Calculated properties

PBEsol+SOC gives Hf6NiSb2 (#189) a superconducting critical temperature Tc at μ* = 0.10 of 0.16 K and a superconducting critical temperature Tc at μ* = 0.16 of 0.00 K.

DFT-r2SCAN gives Na2LiIrO4 (P2/m) a Na RMS displacement per axis at 0 K of 0.060 Å, a Li RMS displacement per axis at 0 K of 0.090 Å, an Ir RMS displacement per axis at 0 K of 0.026 Å and an O RMS displacement per axis at 0 K of 0.053 Å.